Computed values

formula	space group	case	functional	remark	computed lowest direct bandgap [eV]
Ba2CaWS6	I4/m	+3% biaxial strain in the (100) plane	PBE	doubtful: the gap is so narrow that the bands may be crossed or inverted	0.301
Sc₃YIn₂Ga₃N₉	#157	-	PBE	-	2.066
ordered Na₀.₅Li₀.₅Ta₀.₅Nb₀.₅O₃	#146	+3.6% axial strain in the [0001] direction	HSE06@PBE	-	6.246
LiInO₂ (lithium indium oxide)	#65	-	PBEsol+D3(BJ)	-	1.404